DFT results

monoclinic ZrO2, Mg_Zr–Ta_Zr pair, charge -2, spin 1/2, about C1 symmetry, nucleus: Zr with 7 O at 2.06 to 2.28 Å, 3.45 Å from the atom with the most spin / HSE06 (remark: hardly checked against measurements for such a metal; the isotropic part lacks core polarization) / Zr-91 spin-dipolar hyperfine constant A_dip (A∥ = A_iso + 2A_dip): 0.54 MHz